We ran DFT-r2SCAN on neutral V_O (site 1 of 2) in Ag3Ni2PtO6 (space group C2/m) (36-atom cell, μi = μi(pure element)) and found that its defect formation energy is 2.46 eV.
We ran DFT (LDA) on the (110) face of GeTe2 (germanium ditelluride) (space group I-42d) (12.3 Å thick) (remark: doubtful) and found that its work function is 4.97 eV.
When F substituting for B (9-fold site) in Nb3B4 (space group C2/m) (1 in 20) is calculated with DFT-PBEsol, the density of states within about 0.4 eV of the Fermi level is 0.300 states/eV per atom.
When the (11-20) face of PtNbGe (space group P-6m2) (12.9 Å thick) is calculated with DFT-r2SCAN, the mean distance to the nearest neighbour is 2.572 Å, the distance between the film's outermost nuclei is 11.15 Å and the shortest distance between two atoms is 2.430 Å.
When the (100) face of Eu2CN2Cl2 (space group C2/m) (9.4 Å thick) is calculated with DFT-HSE06, the net moment is 2.00 μB per atom.
When neutral V_Cu in Al2CuTi (space group P1) (calculated in a cell of 36 atoms) is calculated with rev-vdW-DF2, the density of states within about 0.4 eV of the Fermi level is 0.674 states/eV per atom.
When a free-standing 2D crystal of CdI2-type cobaltous bromide (thickness of 4 layers) is calculated with r2SCAN+rVV10, the ionization potential is 6.64 eV.
We ran r2SCAN+D3(BJ) on P_O (site 3 of 6) in VO3 (space group C2/m) (P doping level: 8.33%) and found that its calculated gap between filled and empty levels is 0.000 eV.